Computed values

When a (100)-oriented alpha-PbO2 surface (5.1 Å slab) is calculated with DFT-PBEsol, the mean distance to the nearest neighbour is 2.050 Å, the distance between the film's outermost nuclei is 4.688 Å and the shortest distance between two atoms is 2.034 Å.

When a (111)-oriented Mg2Pb surface (Fm-3m) (12.0 Å slab) is calculated with DFT-PBE, the mean distance to the nearest neighbour is 2.935 Å, the distance between the film's outermost nuclei is 9.386 Å and the shortest distance between two atoms is 2.879 Å.

When a 2D form of Pb3SnO4 (Pmm2) (2-layer) is calculated with rev-vdW-DF2, the mean distance to the nearest neighbour is 2.268 Å, the height between the outermost atoms is 7.564 Å and the mean spacing of the layers is 5.120 Å.

We ran DFT-PBEsol on a (100)-oriented Ta2Se surface (P4/nmm) (8.4 Å slab) and found that its mean distance to the nearest neighbour is 2.651 Å, its distance between the film's outermost nuclei is 7.067 Å and its shortest distance between two atoms is 2.587 Å.

When a (100)-oriented TaVN2 surface (Imm2) (8.5 Å slab) is calculated with DFT-PBEsol, the mean distance to the nearest neighbour is 2.053 Å, the distance between the film's outermost nuclei is 7.059 Å and the shortest distance between two atoms is 1.954 Å.

We ran DFT-PBEsol on the (100) surface of In5P2As2Sb (I-4m2) (8.6 Å film) and found that its mean distance to the nearest neighbour is 2.590 Å, its distance between the film's outermost nuclei is 7.829 Å and its shortest distance between two atoms is 2.512 Å.

We ran DFT-PBEsol on a (100)-oriented K3AuGe4 surface (Pmmn) (6.6 Å slab) and found that its mean distance to the nearest neighbour is 2.757 Å, its distance between the film's outermost nuclei is 5.258 Å and its shortest distance between two atoms is 2.529 Å.

We ran DFT-PBEsol on a (11-20)-oriented K4PtPd surface (R-3m) (10.7 Å slab) and found that its mean distance to the nearest neighbour is 3.173 Å, its distance between the film's outermost nuclei is 8.026 Å and its shortest distance between two atoms is 3.138 Å.

When a (100)-oriented MnVO4 surface (Cmmm) (12.6 Å slab) is calculated with DFT-PBEsol, the mean distance to the nearest neighbour is 1.829 Å, the distance between the film's outermost nuclei is 12.17 Å and the shortest distance between two atoms is 1.729 Å.

When a (11-20)-oriented MoP surface (P-6m2) (6.4 Å slab) is calculated with DFT (LDA), the mean distance to the nearest neighbour is 2.384 Å, the distance between the film's outermost nuclei is 5.029 Å and the shortest distance between two atoms is 2.351 Å.

We ran DFT-PBE on a (100)-oriented GaAl4P3As2 surface (Imm2) (5.9 Å slab) and found that its mean distance to the nearest neighbour is 2.382 Å, its distance between the film's outermost nuclei is 4.490 Å and its shortest distance between two atoms is 2.335 Å.

When a (001)-oriented NbPSe surface (Immm) (12.4 Å slab) is calculated with DFT-PBEsol, the mean distance to the nearest neighbour is 2.507 Å, the distance between the film's outermost nuclei is 11.12 Å and the shortest distance between two atoms is 2.313 Å.

When a (010)-oriented TaNbAsP surface (Imm2) (5.1 Å slab) is calculated with DFT-PBEsol, the mean distance to the nearest neighbour is 2.499 Å, the distance between the film's outermost nuclei is 3.403 Å and the shortest distance between two atoms is 2.446 Å.

We ran DFT-PBEsol on the (0001) surface of ilmenite-type LiNbO3 (R-3) (14.2 Å film) and found that its mean distance to the nearest neighbour is 1.922 Å, its distance between the film's outermost nuclei is 12.45 Å and its shortest distance between two atoms is 1.882 Å.

When the (110) surface of B2 AlPt (Pm-3m) (8.7 Å film) is calculated with DFT-PBEsol, the mean distance to the nearest neighbour is 2.576 Å, the distance between the film's outermost nuclei is 6.563 Å and the shortest distance between two atoms is 2.516 Å.

When a (100)-oriented KNa2AsO4 surface (I-42m) (14.3 Å slab) is calculated with DFT-r2SCAN, the mean distance to the nearest neighbour is 1.961 Å, the distance between the film's outermost nuclei is 13.26 Å and the shortest distance between two atoms is 1.675 Å.